Computed values

## ScBO3 (P21), (100) surface
r2SCAN meta-GGA results
specific surface energy: 0.35 J/m²